{"compound": "Pd/Pd(100) at 345 K and 0.001 ML/s", "method": "PBE hop and exchange barriers with kinetic Monte Carlo", "atoms exchanged into the seed [%]": 0.0}